Computed values

With r²SCAN+rVV10, we obtain for a (110)-oriented Au3Ge5P6 surface (space group I-43m) (remark: perhaps lowered by a distortion) a surface energy of 1.3 J/m^2.